First-principles data

## A15 Nb3Pt in Pm-3n
DFT (r2SCAN) results
remark: In frozen waves, with the same functional and other k-points, the mode nearest to the one at 99 cm⁻¹ lies at 110, so that frequency is doubtful; In frozen waves, with the same functional and other k-points, the mode nearest to the one at 235 cm⁻¹ lies at 248, so that frequency is doubtful
highest mode slope: 2.5 cm-1/GPa
highest mode Gruneisen parameter: 2.09
least Gruneisen parameter of modes from 50 cm-1: 1.6
bulk modulus: 215 GPa

## indium titanate in Pnma
DFT (r2SCAN) results
highest mode slope: 3.0 cm-1/GPa
highest mode Gruneisen parameter: 0.67
least Gruneisen parameter of modes from 50 cm-1: -0.7
bulk modulus: 181 GPa

## ordered W0.5Mo0.5Se0.5S1.5 in P3m1
r2SCAN+rVV10 results
highest mode slope: 2.6 cm-1/GPa
highest mode Gruneisen parameter: 0.23
least Gruneisen parameter of modes from 50 cm-1: 0.17
bulk modulus: 41 GPa

## Ti3Sb in Pm-3n
DFT (r2SCAN) results
highest mode slope: 2.5 cm-1/GPa
highest mode Gruneisen parameter: 1.07
least Gruneisen parameter of modes from 50 cm-1: 1.07
bulk modulus: 121 GPa